Simulation summary

Ni2PtMnW2 [P4mm, #99] by r2SCAN meta-GGA (remark: not the ground state) -> crystallographic density Dx 14.93 g/cc, average nearest-neighbour interatomic distance 2.639 Å, lattice parameter a 2.684 Å, unit cell dimension c 11.35 Å, ⟨d⟩ from the Mn site to its 12 NNs 2.739 Å
PbTiSe [P4/nmm, #129] by GGA-PBEsol -> crystallographic density Dx 8.694 g/cc, average nearest-neighbour interatomic distance 2.682 Å, lattice parameter a 4.002 Å, unit cell dimension c 7.969 Å, ⟨d⟩ from the Pb site to its 8 NNs 2.947 Å
In3Au2Ni6Pd [P3m1, #156] by GGA-PBEsol -> crystallographic density Dx 11.59 g/cc, average nearest-neighbour interatomic distance 2.515 Å, lattice parameter a 4.250 Å, unit cell dimension c 10.96 Å, ⟨d⟩ from the Au site to its 14 NNs 2.905 Å
AlZn2 [Immm, #71] by r2SCAN meta-GGA -> crystallographic density Dx 5.800 g/cc, average nearest-neighbour interatomic distance 2.737 Å, lattice parameter a 2.737 Å, unit-cell edge length b 3.881 Å, unit cell dimension c 8.505 Å, first-shell ⟨d⟩ at the Zn site 2.815 Å
Sc2Cu2GeSiSb2 [P-4m2] by r2SCAN meta-GGA -> crystallographic density Dx 6.320 g/cc, average nearest-neighbour interatomic distance 2.728 Å, lattice parameter a 3.922 Å, unit cell dimension c 9.589 Å, ⟨d⟩ from the Sc site to its 8 NNs 2.912 Å
C3H5NO2 [P-1, #2] by r2SCAN+D3(BJ) -> crystallographic density Dx 1.605 g/cc, average nearest-neighbour interatomic distance 1.126 Å, lattice parameter a 5.106 Å, unit-cell edge length b 5.525 Å, unit cell dimension c 7.014 Å, first-shell ⟨d⟩ at the O site 1.344 Å
InYb3C [Pm-3m, #221], -1.5% uniaxial strain along [111] by r2SCAN meta-GGA -> crystallographic density Dx 8.755 g/cc, ⟨ε⊥⟩ 0.447 %
LuHBrI [P-3m1, #164] by r2SCAN+D3(BJ) -> crystallographic density Dx 6.847 g/cc, average nearest-neighbour interatomic distance 2.581 Å, lattice parameter a 3.820 Å, unit cell dimension c 14.69 Å, ⟨d⟩ from the Lu site to its 3 NNs 2.206 Å
ZnCd6S3Te4 [R3m, #160] by r2SCAN meta-GGA -> crystallographic density Dx 5.344 g/cc, average nearest-neighbour interatomic distance 2.629 Å, lattice parameter a 4.384 Å, unit cell dimension c 75.41 Å, ⟨d⟩ from the Zn site to its 4 NNs 2.661 Å
MoCr3Al2C2 [P3m1] by r2SCAN meta-GGA -> crystallographic density Dx 5.952 g/cc, average nearest-neighbour interatomic distance 2.150 Å, lattice parameter a 2.874 Å, unit cell dimension c 12.87 Å, ⟨d⟩ from the Mo site to its 3 NNs 2.106 Å
Pb6Ru4Y [I-42m, #121] by r2SCAN meta-GGA -> crystallographic density Dx 11.51 g/cc, average nearest-neighbour interatomic distance 2.737 Å, lattice parameter a 7.047 Å, unit cell dimension c 10.09 Å, ⟨d⟩ from the Pb site to its 4 NNs 2.758 Å
Ga2BaB2Se7 [R32, #155] by HSE06 hybrid DFT -> crystallographic density Dx 3.587 g/cc, average nearest-neighbour interatomic distance 2.142 Å, lattice parameter a 6.359 Å, unit cell dimension c 33.75 Å, first-shell ⟨d⟩ at the Se site 2.031 Å